glassy Nb₂O₅, reaction Nb-O + H2 → Nb-H + H-O of one molecule with one Nb-O bond, in the reactant complex for cleavage of one typical Nb–O bond (length 1.89 Å, Nb–O–Nb angle 139°, Nb center bound to 7 O, departing O to 2 Nb) by r²SCAN+rVV10 (remark: a learned potential made the glass) → d(Nb–O) between the attacked and leaving atoms 1.90 Å, r(Nb_attacked–H_mol) for the molecule's attacking atom 4.06 Å, r(attacking H···transferred H) 0.75 Å, distance d(O–H) between the leaving and transferred atoms 2.99 Å